Calculated properties

| Formula | Case | Method | Remark | Result |
|---|---|---|---|---|
| defect complex of an oxygen vacancy and an added sulfur atom near the a-HfO2/a-In3GaZn2O8 heterointerface | distance from interface 1 into the amorphous In3GaZn2O8: 0.5 Å | HISS | one site in one model; includes a wider rearrangement of the stack; the same calculation in HSE06 missed its lab check | thermodynamic transition level ε(+4/0) relative to the valence band maximum of amorphous In3GaZn2O8 1.92 eV |
| O-deficient site (V_O) with 2 H added, close to the a-Al2O3/a-In3GaZn2O8 interface | distance from interface 1 into the amorphous Al2O3: 5.2 Å | TASK | one site in one model; a metastable level in HSE06; the same calculation in HSE06 missed its lab check | thermodynamic transition level ε(+1/0) relative to the valence band maximum of amorphous In3GaZn2O8 0.51 eV |